First-principles data

monoclinic NaTaSiO5 [C2/c, #15]; DFT (r2SCAN); nearest neighbours (Si–O): 1.63 Å; nearest neighbours (Ta–O): 1.94 Å; nearest neighbours (Na–O): 2.24 Å
orthorhombic ZrRhPdAu [Pmmm, #47]; DFT (r2SCAN); nearest neighbours (Pd–Au): 2.77 Å; nearest neighbours (Zr–Rh): 2.77 Å
tetragonal ScZrSb2 [I4_1/amd, #141]; r2SCAN+rVV10; states at the Fermi level per eV per atom of its element (Sc 3d): 0.46; states at the Fermi level per eV per atom of its element (Zr 4d): 1.12; states at the Fermi level per eV per atom of its element (Sb 5s): 0.006; states at the Fermi level per eV per atom of its element (Sb 5p): 0.11
rhombohedral Sr2AuAs [R-3m, #166]; r2SCAN+rVV10; elastic constant (C11): 70.7 GPa; elastic constant (C12): 21.1 GPa; elastic constant (C13): 28.0 GPa; elastic constant (C33): 31.7 GPa; elastic constant (C44): 28.8 GPa; elastic constant (C14): 9.0 GPa